Computed values

chlorine (Cl) (space group Cmce), at 6 GPa
functional: HSE06+D3
longest Cl–X distance (X = first-shell neighbor): 1.968 Å
dilatation ΔV/V: -32.73 %

C6H8Cl6Cu2N4 (space group P-1), -0.8% biaxial strain in the (001) plane
functional: r²SCAN+D3(BJ)
remark: not the ground state
longest Cl–X distance (X = first-shell neighbor): 2.667 Å
strain along the (001) plane normal: 0.599 %

Al2C6Cl10N2S4 (space group P-1), at 0.5 GPa
functional: HSE06+D3
longest Cl–X distance (X = first-shell neighbor): 2.167 Å
dilatation ΔV/V: -4.965 %

Cl5HSi2 (space group P2_1/c), at 1 GPa
functional: r²SCAN+D3(BJ)
longest Cl–X distance (X = first-shell neighbor): 2.045 Å
dilatation ΔV/V: -9.349 %

Cl6InTl (space group C2), -3.6% biaxial strain in the (001) plane
functional: HSE06+D3
longest Cl–X distance (X = first-shell neighbor): 2.580 Å
strain along the (001) plane normal: 1.373 %

gold trichloride (AuCl3) (space group P2_1/c), -1% uniaxial strain along [100]
functional: HSE06+D3
longest Cl–X distance (X = first-shell neighbor): 2.345 Å
average Poisson strain: 0.158 %

OsCl4 (space group Cmmm), -1% biaxial strain in the (001) plane
functional: HSE06+D3
longest Cl–X distance (X = first-shell neighbor): 2.375 Å
strain along the (001) plane normal: 0.100 %

C9H9ClN2O2 (space group P-1), +2.4% biaxial strain in the (001) plane
functional: r²SCAN+D3(BJ)
longest Cl–X distance (X = first-shell neighbor): 1.748 Å
strain along the (001) plane normal: -2.348 %

C8H12Cl4N4O2V2 (space group P-1)
functional: r²SCAN+D3(BJ)
longest Cl–X distance (X = first-shell neighbor): 2.396 Å

chromium sulfide chloride (CrSCl) (space group Pmmn)
functional: rev-vdW-DF2
longest Cl–X distance (X = first-shell neighbor): 2.360 Å

Br3ClGe4O4Zn2 (space group P1)
functional: r²SCAN+rVV10
longest Cl–X distance (X = first-shell neighbor): 2.439 Å